Simulation summary

When Cl_O in Sr6TiO8 (#225) (Wyck. 24e, frac. coords 0.2 0 0, defect's lowest-energy growth limit) is calculated with r2SCAN with HSE06 band edges (remark: further charges may be stable), the formation energy with the Fermi level at midgap is -1.38 eV.
When Mn_Hf in CuScHfSe4 (#74) (under the most favorable growth conditions for the defect) is calculated with r2SCAN with HSE06 band edges, the formation energy with the Fermi level at midgap is 0.45 eV.
When Zr on W's site in Zr2WO4(PO4)2 (Pbcn) (in the growth that favours it most) is calculated with r2SCAN with HSE06 band edges, the formation energy with the Fermi level at midgap is 3.25 eV.
We ran r2SCAN with HSE06 band edges on Al_Si in Sr3Ta6Si4O26 (#189) (under the most favorable growth conditions for the defect) (remark: further charges may be stable) and found that its formation energy with the Fermi level at midgap is 0.72 eV.
When Nb on Ti's site in TiSn2O4 (P42/mbc) (in the growth that favours it most) is calculated with r2SCAN with HSE06 band edges, the formation energy with the Fermi level at midgap is 0.18 eV.
We ran r2SCAN with HSE06 band edges on F on O's site in BaZn2O3 (Immm) (site 2c at 0.5 0.5 0, in the growth that favours it most) (remark: further charges may be stable) and found that its formation energy with the Fermi level at midgap is 0.31 eV.
When Mn_Mo in dibismuth trimolybdenum dodecaoxide (Bi2Mo3O12) (#14) (Wyck. 4e, frac. coords 0.26 0.13 0.8, defect's lowest-energy growth limit) is calculated with r2SCAN with HSE06 band edges, the formation energy with the Fermi level at midgap is 2.21 eV.
When Ti_Zn in wurtzite zinc(II) oxide (#186) (under the most favorable growth conditions for the defect) is calculated with r2SCAN with HSE06 band edges (remark: further charges may be stable), the formation energy with the Fermi level at midgap is -1.66 eV.
When Sm_Hf in Hf3SiO8 (#121) (2a (0, 0, 0), allowed μ_i giving the lowest defect ΔH_f) is calculated with r2SCAN with HSE06 band edges, the formation energy with the Fermi level at midgap is -0.43 eV.
When Ca_i in anti-K2NiF4-type Ca4Sb2O (under the most favorable growth conditions for the defect) is calculated with r2SCAN+rVV10 with HSE06 band edges (remark: further charges may be stable), the formation energy with the Fermi level at midgap is 1.05 eV.
When Ti_Al in Ca3Al2Si3O12 (#230) (under the most favorable growth conditions for the defect) is calculated with r2SCAN with HSE06 band edges, the formation energy with the Fermi level at midgap is -0.40 eV.
We ran r2SCAN with HSE06 band edges on interstitial Ca in wollastonite (CaSiO3) (P-1) (in the growth that favours it most) (remark: further charges may be stable) and found that its formation energy with the Fermi level at midgap is 0.63 eV.
We ran r2SCAN with HSE06 band edges on La_Ba in Ba3Sc4O9 (#166) (growth environment most conducive to this defect, lattice site 6c (0, 0, 0.42)) and found that its formation energy with the Fermi level at midgap is -0.62 eV.
We ran r2SCAN with HSE06 band edges on Co on Cd's site in Ca9CdO10 (C2/m) (in the growth that favours it most) (remark: further charges may be stable) and found that its formation energy with the Fermi level at midgap is 0.89 eV.
When S_O in SrNb2O4 (#57) (4d (0.49, 0.65, 0.25), growth limit minimizing the defect's ΔH_f) is calculated with r2SCAN with HSE06 band edges, the formation energy with the Fermi level at midgap is 0.64 eV.
We ran r2SCAN with HSE06 band edges on Ti_i in PbTi2O6 (#12) (reservoirs: phases into which the host would decompose) (remark: further charges may be stable) and found that its formation energy with the Fermi level at midgap is -0.62 eV.
When Al_Zn in Zn2AlO2N (#36) (reservoirs: phases into which the host would decompose) is calculated with r2SCAN with HSE06 band edges, the formation energy with the Fermi level at midgap is -0.33 eV.
We ran r2SCAN with HSE06 band edges on O_S in Y2OS2 (#14) (Wyck. 4e, frac. coords 0.18 0.63 0.58, defect's lowest-energy growth limit) and found that its formation energy with the Fermi level at midgap is 1.37 eV.
When antisite vanadium on the Hf sublattice in cubic hafnium pyrovanadate (#205) (under the most favorable growth conditions for the defect) is calculated with r2SCAN with HSE06 band edges, the formation energy with the Fermi level at midgap is 0.03 eV.
We ran r2SCAN with HSE06 band edges on Co_Zn in ZnSc2O4 (#227) (under the most favorable growth conditions for the defect) (remark: further charges may be stable) and found that its formation energy with the Fermi level at midgap is 0.27 eV.
When Cl_O in SrCa5O6 (#12) (Wyckoff position 8j (0.24, 0.33, 0.75), chemical potential limit giving the lowest defect formation energy) is calculated with r2SCAN with HSE06 band edges (remark: further charges may be stable), the formation energy with the Fermi level at midgap is 0.44 eV.
We ran r2SCAN with HSE06 band edges on W vacancy in WO3 (Pbcn) (in the growth that favours it most) (remark: further charges may be stable) and found that its formation energy with the Fermi level at midgap is 7.58 eV.
We ran r2SCAN with HSE06 band edges on Cl_O in Zr3SiO8 (#121) (8i site at (0.2, 0.2, 0.42), under the growth conditions most favorable for the defect) (remark: further charges may be stable) and found that its formation energy with the Fermi level at midgap is 0.67 eV.
We ran r2SCAN with HSE06 band edges on Al_Sc in Ba6Sc2Al4O15 (#13) (under the most favorable growth conditions for the defect) and found that its formation energy with the Fermi level at midgap is 0.95 eV.